When CdZn4O5 (space group I-4) (bands: hse06, direction: fastest, kelvin: 600, field: 100, length: 50) is calculated with ensemble Monte Carlo (on r2SCAN's valleys corrected by HSE06), the peak electron drift velocity at 600 K is 2.23 10⁷ cm/s, the field strength at which the electron drift velocity rises to 90% of its maximum (T = 600 K) is 180 kV/cm, the v_drift (electrons, F = 100 kV/cm, T = 600 K) is 1.27 10⁷ cm/s, the average energy per electron at 600 K in an electric field of 100 kV/cm is 0.133 eV, the 600 K electron v_avg from x = 0 to 50 nm under an applied field of 100 kV/cm is 1.15 10⁷ cm/s and the electron mobility parallel to the electric field at 600 K (Monte Carlo) is 160 cm²/(V s).

When CH2B3N3 (space group Pmm2) is calculated with r2SCAN+rVV10, the mean atomic volume is 8.1 Å³ per atom.

We ran Boltzmann equation in PET-MAD, on a structure that the potential relaxed and DFT didn't on ZnTiN2 (space group P-4m2) (temperature: 300, grain: 20) and found that its coherence fraction κC/κL at 300 K (MLIP, BTE) is 0.36 %, its fractional four-phonon scattering rate Γ4/Γ_tot of heat-carrying phonons at 300 K from the Boltzmann transport equation (BTE) using an ML interatomic potential is 4.6 %, its phonon mean free path at 50% cumulative lattice thermal conductivity at 300 K (BTE, machine-learning potential) is 131.4 nm, its lattice thermal conductivity along the a axis at 300 K from the Boltzmann transport equation with a machine learning interatomic potential is 47.71 W/(m·K), its bb component of the lattice thermal conductivity tensor at 300 K (BTE with MLIP force constants) is 47.71 W/(m·K) and its lattice thermal conductivity along the c axis at 300 K (BTE, MLIP) is 33.38 W/(m·K).

We ran r²SCAN on SrLaBi3Nb2O11Te(001) (space group P21) and found that its E_surf is 0.55 J/m².